Computed values

- CuCrO₄ in Cmcm: DFT (r2SCAN) calculated electronic band gap 0.82 eV
- NaCu₂SbS₄ in I4̄2m: hybrid DFT (HSE06) calculated electronic band gap 1.63 eV